Calculated properties

When the etch step (*Si)2(*SiH)SiH + HF(g) → (*Si)(*SiH)SiHF + *SiH (HF breaking the Si-Si back bond) on Si(100)-(2×1) slab fully H-capped at the dimers, one H per dimer atom (1.18 nm² cell) is calculated with transition-state theory on r²SCAN+rVV10 (remark: this method missed its lab check on barriers), the log10 of the reaction rate per free site (s⁻¹) from the gas at 1 Torr and 25 °C is -19.1, the log10 of the reaction rate per free site (s⁻¹) from the gas at 1 Torr and 250 °C is -9.4, the log10 of the reaction rate per free site (s⁻¹) from the gas at 1 Torr and 600 °C is -4.2, the base-10 logarithm of the forward rate constant in s⁻¹ at 25 °C, with the adsorbed state as the initial state is -13.4 and the base-10 logarithm of the forward rate constant in s⁻¹ at 250 °C, with the adsorbed state as the initial state is -2.4.
We ran transition-state theory on HSE06-D3(BJ)//r²SCAN+rVV10 on the reaction GeH4(g) → GeH3* + H* (dissociative adsorption) at two bonded surface atoms (bare Ge and bare Ge) on otherwise H-covered Si(110) (1.25 nm² cell) (remark: r2SCAN+rVV10 missed its lab check on barriers) and found that its log10 of the reaction rate per free site in s⁻¹ from the gas at 1 Torr and 400 °C is 0.0, its log10 of the reaction rate per free site in s⁻¹ from the gas at 1 Torr and 600 °C is 0.7, its log10 of the reaction rate per free site in s⁻¹ from the gas at 1 Torr and 800 °C is 1.3, its log10 of the reaction rate per free site in s⁻¹ from the gas at 1 Torr and 1000 °C is 1.6, its base-10 logarithm of the rate constant (s⁻¹) at 400 °C, with the adsorbed state as the initial state is 6.3 and its base-10 logarithm of the rate constant (s⁻¹) at 600 °C, with the adsorbed state as the initial state is 7.7.
When the etch step (*Ge)2(*GeH)GeH + H2(g) → (*Ge)2GeH2 + *GeH2 (H2 breaking the Ge-Ge dimer bond) on H-Ge(100) surface (2×1, 1 H on each dimer atom) (1.28 nm² cell) is calculated with transition-state theory on rev-vdW-DF2//r²SCAN+rVV10 (remark: r2SCAN+rVV10 missed its lab check on barriers), the log10 of the reaction rate per free site in s⁻¹ from the gas phase at 1 Torr and 25 °C is -25.3, the log10 of the reaction rate per free site in s⁻¹ from the gas phase at 1 Torr and 250 °C is -12.0 and the log10 of the reaction rate per free site in s⁻¹ from the gas phase at 1 Torr and 600 °C is -4.8.
When the etch step (*O)SiF3 + H2O(g) → *OH + SiF3(OH)(g) (H2O breaking the last Si-O back bond; once the site has reacted with 2 HF) on amorphous SiO2 surface with an OH density of 4.1 nm⁻² (at a site where one Si atom starts bonded to F at 1.56, F at 1.57, F at 1.57, O at 1.60 Å, 1.45 nm² cell) is calculated with transition-state theory on ωB97M-V//r²SCAN+rVV10 (remark: r2SCAN+rVV10 missed its lab check on barriers; one patch of a glass that a learned potential made; one site of one small amorphous model; the surface is metastable, as it has a lower form), the log10 of the reaction rate per free site (s⁻¹) from the gas at 1 Torr and 25 °C is -11.0, the log10 of the reaction rate per free site (s⁻¹) from the gas at 1 Torr and 250 °C is -5.9, the log10 of the reaction rate per free site (s⁻¹) from the gas at 1 Torr and 600 °C is -3.0, the base-10 logarithm of the forward rate constant in s⁻¹ at 25 °C, with the adsorbed state as the initial state is -6.0, the base-10 logarithm of the forward rate constant in s⁻¹ at 250 °C, with the adsorbed state as the initial state is 2.1 and the base-10 logarithm of the forward rate constant in s⁻¹ at 600 °C, with the adsorbed state as the initial state is 6.4.
We ran transition-state theory on rev-vdW-DF2//r²SCAN+rVV10 on the etch step (*N)SiF3 + PF5(g) → *N(PF4) + SiF4(g) (PF5 breaking the last Si-N back bond; once the site has reacted with 2 HF; the site also has a dative bond) on β-Si3N4(0001) with surface densities of 6.0 NH2/nm² and 6.0 NH/nm² (1.50 nm² cell) (remark: r2SCAN+rVV10 missed its lab check on barriers; a higher saddle may lie on the way; other bonds change too; the reference surface relaxed to a lower form) and found that its log10 of the reaction rate per free site (s⁻¹) from the gas at 1 Torr and 25 °C is -23.0, its log10 of the reaction rate per free site (s⁻¹) from the gas at 1 Torr and 250 °C is -13.4, its log10 of the reaction rate per free site (s⁻¹) from the gas at 1 Torr and 600 °C is -8.0, its base-10 logarithm of the forward rate constant in s⁻¹ at 25 °C, with the adsorbed state as the initial state is -14.6 and its base-10 logarithm of the forward rate constant in s⁻¹ at 250 °C, with the adsorbed state as the initial state is -3.8.